Computed values

At the DFT (PBEsol) level, Ba2SnTe3 in C2/c (-1.5% biaxial strain in the (001) plane) shows a computed electronic band gap of 1.53 eV.
At the EAM (force field) level, MoPt4Ni3 in I4/mmm shows a K_0 of 208 GPa.
According to r2SCAN meta-GGA, ZrAl5C4 in P3m1 has a mean atomic volume of 12.7 Å3/atom.
At the PET-OMAD-S (machine-learned potential) level, IrCu2Al4 in Cmmm shows a lowest zone-centre optic mode frequency (negative when imaginary) of 86.62 cm^-1.